Computed values

Formula; Symmetry; Method; Formation energy per atom [eV atom⁻¹]
Ba1 Cd3 O4; Cmmm; r²SCAN+rVV10; -1.46